r²SCAN gives Rh2AlGa in No. 166 (2/2 SL) an electronic DOS in a window of about ±0.4 eV centered on the Fermi energy of 0.378 states/eV per atom.
DFT-LDA predicts that an isolated sheet of nickel(IV) oxide (NiO2) (two monolayers stacked with a 180° twist, oxygen above nickel) has an IP of 8.16 eV.
GGA-PBEsol gives TiFe2Al in P4/mmm a volume per atom of 11.9 Å^3/atom.
r²SCAN gives Ag2SnAsP in No. 10 (1/1 SL) a volume per atom of 20.6 Å^3/atom.
Experiment gives ZnO (P63mc) a C44 of 42.47 GPa, a Poisson's ratio of 0.36 (polycrystal, 298 K), a longitudinal speed of sound of 6.4 km/s (zincite), a transverse speed of sound of 2.945 km/s (300 K) and a Debye temperature of 416 K (wurtzite, extrapolated to 0 K). GGA-PBEsol predicts that wurtzite zinc monoxide in No. 186 has a c44 of 36.10 GPa, a Voigt-Reuss-Hill Poisson ratio ν_VRH of 0.372, a speed of sound (longitudinal, polycrystalline) of 5.886 km s⁻¹, a transverse elastic wave velocity in the polycrystal of 2.654 km s⁻¹ and a θD from elastic constants of 391.6 K.
GGA-PBEsol gives Nb2CoIrSi2 in No. 115 (2/2 SL) an isotropic shear modulus μ (Hill approximation) of 97.57 GPa, a Hill-averaged Young's modulus of 254.0 GPa, a Voigt-Reuss-Hill Poisson ratio ν_VRH of 0.302, a speed of sound (longitudinal, polycrystalline) of 6.298 km s⁻¹, a transverse elastic wave velocity in the polycrystal of 3.356 km s⁻¹ and a θD from elastic constants of 445.3 K.
v2-sregTM predicts that C15 LaOs2 in Fd-3m has an electronic DOS in a window of about ±0.4 eV centered on the Fermi energy of 1.186 states/eV per atom.
PET-OMat-S (machine-learned potential) gives ZrTiIr4Cu2 in No. 123 (1/1 SL) a c44 of 120.7 GPa, a Voigt-Reuss-Hill Poisson ratio ν_VRH of 0.306, a speed of sound (longitudinal, polycrystalline) of 4.875 km s⁻¹, a transverse elastic wave velocity in the polycrystal of 2.575 km s⁻¹ and a θD from elastic constants of 350.2 K.
GGA-PBEsol gives Ni4In3Sn3 in P2/m (1 + 1 superlattice) a compression modulus of 103 GPa.
HISS predicts that MgZrNi4 in No. 216 has a theoretical band gap of 0.00 eV.
PET-OMat-S (machine-learned potential) gives La2Cu2Zn4SiGe in No. 25 (1/1 SL) a compression modulus of 81 GPa.
GGA-PBEsol predicts that KGaOTe in No. 25 has a ΔHf of -1.05 eV/atom.
r²SCAN gives BaLaCuSe3 in No. 11 a volume per atom of 29.4 Å^3/atom.
GGA-PBEsol gives Ti2Co4CuRh in No. 123 (2/2 SL) an electronic DOS in a window of about ±0.4 eV centered on the Fermi energy of 1.054 states/eV per atom, a DOS spin polarization near EF of -18.43 % and a maximum atom-resolved spin moment of 0.624 μB.
HSE gives Cr3Ge in Pm-3n a volume per atom of 11.5 Å^3/atom.
In experiments on Ni2B (tetragonal, I4/mcm), the formation enthalpy is -63.8 kJ/mol (298 K). GGA-PBEsol predicts that dinickel boride (Ni2B) in No. 194 has a ΔHf of -0.14 eV/atom.